Simulation summary

We ran LAK on r2SCAN geometries on an O atom (bonded to 1 In and 2 Ga; 3.87 Å from the defect) at an O vacancy holding two H (charge +2; as one H on metal and a hydroxyl; the missing O was bonded to 2 In and 2 Zn; nearest metals Zn at 1.9 Å, Zn at 2.0 Å, In at 2.3 Å, In at 2.7 Å and Ga at 3.5 Å) in underdense amorphous InGaZnO₄ of density 5.24 g/cm³ (remark: such values missed their lab check; a learned potential made the glass) and found that its ¹⁷O quadrupole coupling constant (C_Q) is 4.02 MHz.
We ran HSE06+D3(BJ) on an O dangling bond (backed by one Al) near the interface of amorphous Al2O3 on monolayer MoS2 (0.3 Å into the amorphous Al2O3 from interface 2) (remark: one site in one model; a nearby site is lower; a lower state of another sort isn't counted; includes a wider rearrangement of the stack; not converged with the cell's size; this method missed its lab check; includes rebonding) and found that its ΔQ = (Σ mi ΔR_i²)^½ between charge states +1 and -1 is 30.0 amu^½ Å.